HSE06 hybrid DFT run on rhombohedral CsBrF₆ (R3̄m), (112̄0) face, 11.5 Å slab finished: ionization energy = 8.9 eV
r²SCAN+rVV10 run on rhombohedral HfZr₂S₆ (R3̄), 2D form, layer number N = 1 finished: ionization energy = 6.7 eV
HSE06 hybrid DFT run on monoclinic Ge₅Si (C2/m), (001) face, hydrogen-terminated film, 10.2 Å thick finished: ionization energy = 5.0 eV
mBEEF run on La2Ti2O7, (110) film, about 12 Å thick (on the ordered crystal's own axes) finished: ionization energy = 6.5 eV
r2SCAN meta-GGA run on LaBrI2, S substituting for Br in a sheet, 1 in 8 finished: ionization energy = 6.6 eV
HSE06 hybrid DFT run on Sr2HfPbO6 (P21/c), (010) surface, 11.8 Å film finished: ionization energy = 7.0 eV
rev-vdW-DF2 run on GeI2 (P-3m1), sheet, 1 layer finished: ionization energy = 6.1 eV
N12-SX run on trigonal MgInVCl₆ (P312), (112̄0) face, 12.6 Å slab (remark: doubtful: this k-mesh is coarse for a metal) finished: ionization energy = 7.0 eV
r²SCAN+rVV10 run on rhombohedral ordered Hf₀.₇₅Zr₀.₂₅S₂ (R3̄m), 2D form, 2 layers thick finished: ionization energy = 6.7 eV
rVV10 run on InAl2P3 (Cc), (010) surface, 17.8 Å film finished: ionization energy = 5.6 eV
DFT (PBEsol) run on monoclinic ordered GaAs₀.₅Sb₀.₅ (P2₁), (100) face, 3.8 Å slab finished: ionization energy = 4.5 eV
HSE06 hybrid DFT run on monoclinic MgZrTiO₅ (C2/m), (100) face, 10.0 Å slab finished: ionization energy = 8.3 eV